H3OBr (R3m)
functional: LDA
mean electron mass: 0.37 electron masses

δ-Al3Ni2 (P-3m1), Sb substituting for Al (6-fold site), 1 out of 18
functional: r2SCAN+SOC
density of states within about 0.4 eV of the Fermi level: 0.246 states/eV per atom

Zr3RuFe2 (P4/mmm), neutral Zr vacancy (14-fold site), 24-atom cell, from the pure elements
functional: HSE
remark: doubtful: it includes the strain energy of another functional's geometry
defect formation energy: 2.3 eV

Ca2Ti2SO5 (Fmm2)
functional: r²SCAN
remark: doubtful: the cell and its end members may not have kept one structure
energy of mixing from CaTiO3 and CaTiS3 in the I4/mcm structure: 7.941 meV/atom

IrPt8 (I4/mmm), (110) surface, 17.6 Å film
functional: GGA-PBEsol
density of states within about 0.2 eV of the Fermi level: 1.765 states/eV per atom

Li2RaSiS4 (I-42m), (100)-oriented surface, 16.5 Å thick film
functional: GGA-PBEsol
calculated band gap: 2.6 eV

Sc2IrCu (P4/mmm)
functional: SOGGA
density of states within about 0.4 eV of the Fermi level: 0.610 states/eV per atom

MgZrPdZn (F-43m)
functional: vdW-DF-cx
remark: doubtful: it includes the strain energy of another functional's geometry
energy of formation: -0.5 eV per atom

HgS (Pmmn)
functional: sX-LDA
calculated smallest direct gap: 0.619 eV
experiment: HgS (hexagonal, P3121): band gap = 2.0 eV (300 K)

HfTaSi2C4 (P3m1)
functional: r²SCAN
energy of formation: -0.1 eV per atom

RuAl2 (Fddd), Pb substituting for Al, 1 out of 32
functional: vdW-DF3-opt2
remark: doubtful: it includes the strain energy of another functional's geometry
substitution energy: 3.3 eV

Mg2Pd3Sn3 (P63/mcm), Cd substituting for Mg, 1 in 8
functional: HSE
density of states within about 0.4 eV of the Fermi level: 0.275 states/eV per atom

Rb2MgCdF6 (Fm-3m), (110)-oriented surface, 11.9 Å thick film
functional: r2SCAN+D3(BJ)-ATM
electron affinity: 3.8 eV

Sc2Al3SiGe (Cm)
functional: HSE
density of states within about 0.4 eV of the Fermi level: 0.253 states/eV per atom
energy of mixing from Sc2Al3Ge2 and Sc2Al3Si2 in the C2/m structure: 3.156 meV/atom

Ba4Au3 (P-1), Hf substituting for Ba (5-fold site), 1 out of 20
functional: r²SCAN
density of states within about 0.4 eV of the Fermi level: 0.789 states/eV per atom

Nb3Co4Ge4 (Immm)
functional: HSE
density of states within about 0.4 eV of the Fermi level: 0.368 states/eV per atom